First-principles data

DFT-HSE06 gives Sn<sub>6</sub>PbGeSi<sub>4</sub> (space group C222, #21) (remark: doubtful: it includes the strain energy of another functional's geometry) an alloy formation enthalpy from the I-4m2 parent compounds Sn<sub>3</sub>GeSi<sub>2</sub> and Sn<sub>3</sub>PbSi<sub>2</sub> of 4.688 meV/atom.